* Bi2Ag (No. 140): DFT-r2SCAN density 10.95 g/cm³, energy above competing phases 170 meV/atom, cohesive energy 2.31 eV/atom, states at Fermi level 0.39 per eV per atom
* Nb2ZrSi6 (No. 21): DFT-PBE density 5.36 g/cm³, energy above competing phases 40 meV/atom, cohesive energy 5.83 eV/atom, states at Fermi level 0.23 per eV per atom
* N2S3Cl (No. 2): r²SCAN+D4 density 2.31 g/cm³, energy above competing phases 370 meV/atom
* Ni4Sc3Sb3 (No. 156): DFT-PBE density 6.90 g/cm³, cohesive energy 4.68 eV/atom, states at Fermi level 0.26 per eV per atom